Crystal & Case & Theory & Remark & Gibbs energy barrier at 25 °C (largest rise from the reactants or any minimum reached first) [kJ/mol] & Log10 of the Eyring rate per bond in s⁻¹ (25 °C, 1 mol/L of preassociated etchant) \\
\hline
aqueous oxidation of the Ge-H bond of GeH(GeH3)2-H (a cluster model of germanium) by H2O2 with H3O⁺ & 3 further explicit waters, etchant at 1 mol/L, its parts already together, one-step oxidation & PBE0-D3(BJ)/SMD//B3LYP-D4 & this method missed its lab check; ωB97M-V's barriers for Ge and SiGe are far above those from measured etch rates & 99.7 & -4.7 \\